formula  symmetry  case  method  result
La3ZnN  R-3c  -  r2SCAN+rVV10  La 5d partial density of states at the Fermi level per eV per La atom 0.35; La 4f partial density of states at the Fermi level per eV per La atom 0.031; Zn 3d partial density of states at the Fermi level per eV per Zn atom 0.005; N 2p partial density of states at the Fermi level per eV per N atom 0.018
PtCu4Au  Pmmm  -  r2SCAN  CIELAB lightness L* 84; a* -1; b* (CIELAB color) 6; chroma C* 6
Ca6In5Ga  Cmmm  -  r2SCAN  second-order elastic constant C44 40.5 GPa; second-order elastic constant C55 40.8 GPa; second-order elastic constant C66 9.4 GPa
KNa2SbCl6  R3  121Sb Mössbauer effect  r2SCAN+rVV10  Sb isomer shift relative to InSb -10.39 mm/s; quadrupole coupling eQV_zz at the Sb site 1.20 mm/s; antimony electric field gradient (V_zz) -2.74 ×10²¹ V/m²; EFG asymmetry (Sb) 0.00
Hf3AlC  Cmcm  -  r2SCAN  second-order elastic constant C44 109 GPa; second-order elastic constant C55 115 GPa; second-order elastic constant C66 132 GPa
La2Ni3PdP4  P-4m2  -  r2SCAN  modulus of rigidity 68.4 GPa; Young's modulus 176 GPa; Poisson's ratio 0.29; theoretical density 7.08 g/cc; inverse volume compressibility 137 GPa; universal elastic anisotropy index 0.22
Cu2Mn3Cr(PO4)6  P1  -  r2SCAN+U shifted to the HSE06 gap  long-wavelength refractive index 1.99; ε_∞ 3.96; refractive index at a wavelength of 589 nm 2.30; birefringence in the long-wavelength limit 0.097; double refraction for 589 nm light 0.294; energy at which direct absorption first reaches 1 per micrometre 2.17 eV
Li3Cr3TiO8  R-3m  -  r2SCAN+U shifted to the HSE06 gap  energy at which direct absorption first reaches 1 per micrometre 4.30 eV; calculated absorption onset energy minus bandgap 0.28 eV; energy at which direct absorption first reaches 10 per micrometre 4.65 eV; absorption coefficient at 589 nm from direct transitions 0.00 per μm; ideal PCE at 0.5 μm absorber thickness (direct transitions only) 0.0 %